First-principles data

formula; symmetry; system; lab value; functional; remark; electron affinity χ [eV]
rubidium hafnium chloride; R-3, No. 148; (10-11)-oriented surface, film 11.6 angstroms in thickness; -; HSE06; -; 2.3
NiBi2F8; C2/m, No. 12; sheet, thickness 1 layer; -; HISS; not the ground state; 3.7
InAlS3; C2/m, No. 12; sheet, 2-layer-thick film; -; r2SCAN+D3(BJ)-ATM; -; 5.1
CsSnS3; -; (110) film, approximately 7 Å thick; -; r2SCAN; -; 2.9
BaCuPS4; I-4, No. 82; (100)-oriented surface, film 13.5 angstroms in thickness; -; PBEsol; -; 2.9
GaAlAsSb; Pmm2, No. 25; (100)-oriented surface, film 6.3 angstroms in thickness; -; HISS; -; 4.7
cesium hexafluorotitanate; Fm-3m, No. 225; (110)-oriented surface, film 9.5 angstroms in thickness; -; r2SCAN+D3(BJ)-ATM+SOC; -; 3.4
MgCN2; R-3m; (11-20) surface, 9.8 Å film; -; PBEsol; -; 1.8
MgGeF4; P1, No. 1; sheet, thickness 1 layer; -; HSE06; -; 1.2
CsRbCaCl4; -; (100) film, thickness ~8 Å, Sr replacing the outermost Ca atoms; -; HSEsol; -; 1.2
potassium hydrosulfide; Pmc2_1, No. 26; (110)-oriented surface, film 4.1 angstroms in thickness; -; rSCAN; -; 1.0
Cd5STe4; Imm2, No. 44; (100)-oriented surface, film 9.0 angstroms in thickness; -; HSE06; -; 3.7
CsSrBiBr6; P312; (11-20) surface, 7.6 Å film; -; PBEsol; -; 2.9
monoclinic lutetium oxide; C2/m, No. 12; (100)-oriented surface, film 17.9 angstroms in thickness; Lu2O3 (Ia-3): electron affinity = 2 eV; r2SCAN+D3(BJ)-ATM; -; 1.6
RbAuSeS2; C2/c, No. 15; (100)-oriented surface, film 9.1 angstroms in thickness; -; sX-LDA; doubtful: the cells may differ in a second way, such as a distortion that only some of them made, so their differences needn't come from the stated change; 3.2
BaTaRhO6; P312, No. 149; (11-20)-oriented surface, film 7.9 angstroms in thickness; -; PBEsol; -; 5.7
SnI2O6F2; -; sheet; -; HISS; -; 2.7
calcium carbonate-IIIb; P-1, No. 2; (010)-oriented surface, film 12.1 angstroms in thickness; -; HSE06; -; 1.1
MnGeS4; C2/m, No. 12; sheet, thickness 1 layer; -; HSE06; doubtful; 6.3
RbK2P; Fm-3m; (110) surface, 8.4 Å film; -; HSE06; -; 2.2
In2Ga2P3As; P3m1; (11-20) surface, 6.0 Å film; -; r2SCAN+D3(BJ); -; 4.3
yttrium(III) selenide; C2/c, No. 15; (010)-oriented surface, film 6.0 angstroms in thickness; -; PBEsol; -; 3.2
silicon monotelluride; Cmc2_1, No. 36; sheet, 3-layer-thick film; -; rev-vdW-DF2; -; 4.2
KAuCl2; C2/m, No. 12; (100)-oriented surface, film 8.1 angstroms in thickness; -; r2SCAN; -; 2.5